Task: estimate the HISS+SOC result for a (100)-oriented surface of lead diselenide [I4/mcm, #140] (slab thickness = 6.4 Å).
Answer: electron affinity 5.0 eV

Q: What does r2SCAN+SOC give for a (001)-oriented surface of HfTi4C2N3 [C2/m, #12] (slab thickness = 19.3 Å)?
A: The workfunction is 3.7 eV.

Task: estimate the DFT-HSE06 result for a neutral Cu antisite on the Al site in CrCuAl2 intermetallic [P4/mmm, #123] (calculated in a cell of 32 atoms).
Answer: density of electronic states g(E) within roughly 0.4 eV on either side of the Fermi level 0.322 states/eV per atom, spin polarization ratio near the Fermi energy 9.65 %, total spin magnetic moment of the cell 26.11 μ_B and maximum local spin moment 3.388 μ_B

Task: estimate the DFT-r2SCAN result for CrCoNi2 intermetallic [P4/mmm, #123] (remark: doubtful).
Answer: bulk elastic modulus 200 GPa